{"compound": "yttrium iron silicide Y2Fe3Si", "space_group": "P63/mmc, No. 194", "system": "titanium on the yttrium site, 1-in-12 replacement", "method": "PET-OMat-S (machine-learned potential)", "energy of substitution [eV]": -0.24}
{"compound": "Ga2SSeTe", "space_group": "Cc, No. 9", "system": "(010) facet, thickness t = 10.3 Å", "method": "sX-LDA", "theoretical E_g (direct) [eV]": 1.436}
{"compound": "SrCaAu2Zn2", "space_group": "P-3m1", "method": "BEEF-vdW", "N(E) within ~0.2 eV of E_F [states/eV per atom]": 0.562}
{"compound": "palladium nickel germanide PdNiGe", "space_group": "P4/nmm, No. 129", "method": "WC", "N(E) within ~0.4 eV of E_F [states/eV per atom]": 0.231}